Calculated properties

| compound | case | functional | remark | result |
|---|---|---|---|---|
| short-circuited Pt(111)/wurtzite Al$_{0.67}$Sc$_{0.33}$N(0001)/Pt(111) capacitor | 8-cation-plane film, zigzag-chain ordered alloy, fcc Pt electrodes strained in-plane to match the film, sharp interfaces, single domain, Ti monolayer in place of the interfacial Pt plane of the top electrode, P directed toward the top interface | TASK on r2SCAN+rVV10 geometries | not checked against measurements; an electrode reconstructed | out-of-plane electric field in the film (negative if it opposes the polarization) -5.6 MV/cm |
| Si | $\mathrm{Bi_{Si}}$-$\mathrm{C_{i}}$, μ$_{tot}$(q = +1) = 0 μB, μ$_{tot}$(q = 0) = 1 μB, q = 0 in a metastable atomic configuration | HISS | such values missed their lab check | emission width at 0 K (electron capture at charge +1) 0.07 eV; emission width at 0 K (hole capture at charge 0) 0.14 eV |
| adsorbate-free Cu (100) facet | C atom (in C5MoO5; bonded to O and Mo, and to Cu of the surface; one of 4 alike) of reacted Mo(CO)6 (split into C5MoO5 (on Cu) and CO (on Cu)), at a coverage of 0.99/nm² | RPBE ΔSCF on r2SCAN+rVV10 geometries | not checked against measurements; other products may be lower | core-level C 1s binding-energy shift (relative to C bonded to O and Mo in gaseous hexacarbonylmolybdenum, after adding the adsorbate-free surface's work function) -2.85 eV |
| α-cristobalite SiO$_2$(101) surface with 4.9 single silanol groups per nm² | band of the Hf-O stretch of OH bonded to Hf (mixed with the bend of OH bonded to Hf; the 3rd highest in wavenumber of 3 such; 2 modes per cell) at the reacting site before the step Hf-O-H* + GaMe3 → Hf-O-GaMe2* + CH4 (earlier: HfCl4 binds at O-H and loses Cl as HCl, then H2O replaces the grafted group's Cl with OH, releasing HCl (three times)), supercell cross-section 1.6 nm² | r2SCAN+rVV10 | - | mean length of the stretching bonds 2.016 Å; Cartesian force constant between the bond's two atoms (along the bond) 15.1 eV/Å²; share of the named motion in the band 61 % |
| gaseous SiMe2(OtBu) | name: (tert-butoxo)dimethylsilicon | binary-encounter-Bethe (BEB) theory on G0W0 levels//ωB97X-D3(BJ) | not checked against measurements | electron-impact ionization rate coefficient (Maxwellian electrons, kT = 2 eV) 7.2e-16 m³/s; electron-impact ionization rate coefficient (Maxwellian electrons, kT = 3 eV) 5e-15 m³/s; electron-impact ionization rate coefficient (Maxwellian electrons, kT = 5 eV) 3.1e-14 m³/s; electron-impact ionization rate coefficient (Maxwellian electrons, kT = 10 eV) 1.6e-13 m³/s |
| CH$_3$O* on Al-terminated D0₂₃ (tI16) ZrAl$_3$(110) | - | rev-vdW-DF2 | this method missed its lab check | formation energy (against CH4(g), H2O(g) and H2(g)) -0.66 eV |
| monoclinic (P21/c) Hf0.5Zr0.5O2 with Se on 6.25% of the anion sites | stress-free, one quasi-random Hf16Zr16O60Se4 cell | HSE06 on r2SCAN+rVV10 geometries | not checked against measurements | energy relative to the polar Pca21 phase -97.3 meV per formula unit |
| an O vacancy with added H near the interface of orthorhombic Hf0.5Zr0.5O2(100) on amorphous SiO2 | 1.8 Å into the orthorhombic Hf0.5Zr0.5O2 from interface 2 | r2SCAN | one site in one model; the same calculation in HSE06 missed its lab check | transition level above valence band of orthorhombic Hf0.5Zr0.5O2 (+1/-1) 4.04 eV |